Sr substituting for Hf neighboring Ta substituting for Hf in HfO2 (Pca21, #29) (charge 0, spin 1/2, about C1 symmetry, nucleus: Hf with 7 O at 2.01 to 2.31 Å, 2.08 Å from the atom with the most spin) was studied in PBEsol on HSE06 geometries (remark: this charge is never the stable one; the electron may be partly the host's own; the isotropic part lacks core polarization), where its A_iso(¹⁷⁷Hf) equals -17.4 MHz and its ¹⁷⁷Hf anisotropic hyperfine parameter b (A∥ = a + 2b) equals -0.75 MHz.